According to SevenNet-0 (machine-learned potential), tetragonal Rh2AgZn3 (P4/mmm, no. 123) has a GH of 23.91 GPa, a Hill-averaged Young's modulus of 66.94 GPa, an elastic modulus C11 of 129.5 GPa, an elastic modulus C12 of 106.9 GPa, an elastic modulus C13 of 103.3 GPa and an elastic modulus C33 of 121.7 GPa.
According to PBEsol+DMFT, rhombohedral Ti2IrCo (R-3m, no. 166) has a maximum PM-phase persistent d-shell moment of 0.852 Bohr magnetons and an instantaneous d-shell moment (maximum over sites) of 1.600 Bohr magnetons.
At the HSE06 level, a (010)-oriented orthorhombic YScGe2 surface (Pmc21, no. 26) (5.6 Å thick film) shows an average DOS within approximately ±0.2 eV of the Fermi level of 0.755 states/eV per atom.
At the optB86b-vdW level, copper on the molybdenum site (Cu_Mo) in D019 MoCo3 (25% Cu-doped) shows an average DOS within approximately ±0.4 eV of the Fermi level of 1.155 states/eV per atom, a DOS spin polarization near EF of -26.71 %, a total magnetic moment per cell of 8.379 Bohr magnetons and a maximum local spin moment of 1.078 Bohr magnetons.
According to r2SCAN, the (11-20) surface of MgPb2S2Se (P3m1) (6.1 Å film) has an electron affinity (EA) of 3.79 eV.
According to r2SCAN, a (110)-oriented tetragonal MnFe4Al3 surface (P4/mmm, no. 123) (7.9 Å thick film) has an average DOS within approximately ±0.2 eV of the Fermi level of 0.533 states/eV per atom, a DOS spin polarization near EF of -35.60 % and a maximum local spin moment of 3.960 Bohr magnetons.
At the DD-r2SCANH level, GeSiN2O (Pmm2) shows a theoretical largest spacing between adjacent energy levels near the Fermi level of 6.724 eV and a theoretical energy separation between the highest filled and lowest empty states of 6.724 eV.
At the HSE06 level, arsenic on the silicon site (As_Si) (6-fold site) in trigonal Hf2Ni12Si7 (P-3, no. 147) (sublattice concentration 1/14) (remark: doubtful: it includes the strain energy of another functional's geometry) shows a substitution energy of 0.49 eV.
According to HISS, a neutral Y vacancy in La3YSb4 (Cmmm) (32-atom cell) has an average DOS within approximately ±0.4 eV of the Fermi level of 0.323 states/eV per atom.
At the MACE-MPA-0 (machine-learned potential) level, chlorine on the sulfur site (Cl_S) (site 3 of 7) in triclinic TaW3S7Te (P1, no. 1) (sublattice concentration 1/14) (remark: doubtful: it includes the strain energy of another functional's geometry) shows a substitution energy of 0.20 eV.
At the HSE06 level, monoclinic Ga8Al2N4As5P (Pm, no. 6) (remark: doubtful: it includes the strain energy of another functional's geometry) shows an E_form of -0.24 eV per atom.
At the HSE06 level, a (11-20)-oriented rhombohedral Ga5PAs3Sb surface (R3m, no. 160) (8.1 Å thick film) shows a theoretical Eg^dir of 1.932 eV.
According to LDA, nitrogen on the oxygen site (N_O) in tetragonal MoOBr4 (I4, no. 79) (sublattice concentration 1/5) (remark: doubtful: it includes the strain energy of another functional's geometry) has a substitution energy of 3.31 eV.
According to r2SCAN, a (100)-oriented tetragonal LaCuNiGe2 surface (I-4m2, no. 119) (6.3 Å thick film) has a nearest-neighbor distance averaged over all atoms of 2.505 angstrom, a height difference between the highest and lowest nuclei in the film of 4.512 angstrom and a shortest interatomic distance of 2.304 angstrom.
According to PBEsol, a neutral vacant niobium site (Va_Nb) (next to 8 Nb) in orthorhombic Nb5W (Cmmm, no. 65) (supercell of 24 atoms) has an average DOS within approximately ±0.4 eV of the Fermi level of 1.156 states/eV per atom.
At the LDA level, a neutral Sc vacancy in BaScP (P4/nmm) (24-atom cell, from the pure elements) (remark: doubtful: it includes the strain energy of another functional's geometry) shows a ΔEf of 1.51 eV.